Computed values

When interstitial Rh in diamond cubic Si in Fd-3m (charge 0, spin 1/2, about C2v symmetry, nucleus: Si with 4 Si at 2.34 to 2.36 Å, 4.84 Å from the atom with the most spin, mean of 2 alike) is calculated with hybrid DFT (HSE06) (remark: sensitive to the k-mesh), the ∫(ρ↑ − ρ↓) dV over the atom's Voronoi cell is -0.001 electrons, the site-projected net spin of s character (PAW sphere) is -0.001 electrons and the N_p↑ − N_p↓ in the atom's PAW sphere is -0.001 electrons.